Calculated properties

We ran DFT-PBE on a neutral vacant phosphorus site (next to 2 Al and 2 Ga) in Ga4Al2P3Sb3 (P-4m2, #115) (24-atom supercell) and found that its average outward displacement of the defect's nearest neighbors is -0.061 Å and its maximum atomic displacement in the host lattice is 1.131 Å.

We ran DFT-PBEsol on a (010) film of PdAuSn8 (ca. 12 Å thick, in the ordered crystal's own setting) and found that its length of lattice vector a is 6.433 Å, its b is 6.501 Å, its mean nearest-neighbor separation is 2.770 Å and its geometric thickness (center to center of the outermost atoms) is 8.577 Å.

We ran DFT (r2SCAN) on carbon-site boron in Nb2CSn MAX phase (P6_3/mmc, #194) (site fraction 1/8) and found that its length of lattice vector a is 3.273 Å, its c is 13.78 Å, its ⟨d⟩ from the doped site to its 6 NNs is 2.240 Å and its change in cell volume per atom is 0.407 %.

We ran AM05 on CoNiSi2 (P2_1, #4) and found that its density of states N(E) averaged over approximately EF ± 0.2 eV is 0.403 states/eV per atom.

We ran DFT-PBE on oxygen-site nitrogen in Li2PdO2 (Immm, #71) (6.25% N substitution) and found that its calculated largest spacing between adjacent energy levels near the Fermi level is 0.516 eV and its calculated highest occupied to lowest unoccupied eigenvalue gap is 0.496 eV.

We ran PET-MAD-S 1.6 (machine-learned potential) on PdPtGeSi (Pm) and found that its B0 is 149 GPa.

We ran mBJ on W substituting for Mo in Na2MoO4 (Fd-3m) (1 in 4) and found that its calculated largest spacing between adjacent energy levels near the Fermi level is 5.123 eV and its calculated highest occupied to lowest unoccupied eigenvalue gap is 5.123 eV. In the lab, undoped Na2MoO4 (Fd-3m) shows an optical gap of 4.57 eV (absorption edge from [F(R)hv]^2 plot, UV-Vis diffuse reflectance).

We ran DFT-PBE on the (001) surface of CrTe (Fm-3m) (8.6 Å film) and found that its magnetic moment per atom is 2.00 Bohr magnetons per atom.